Within r2SCAN, Bi and Ti on each other's sites in Bi2Ti [No. 70] (charge: 0) is found to have an energy to exchange two nearby atoms of 2.60 eV.
S and Se on each other's sites in Mo2S3Se [No. 156] (charge: 0) was studied in r2SCAN+rVV10, where its energy to exchange two nearby atoms equals -0.11 eV.